Compound & Symmetry & Case & Functional & Volume per atom [Å3/atom] \\
\hline
trigonal TiSi3C4 & P3m1, No. 156 & uniaxial strain ∥ [11-20]: -4.5% & LDA & 10 \\
hexagonal TlNbSi2 & P6_3mc, No. 186 & - & GGA-PBE & 20 \\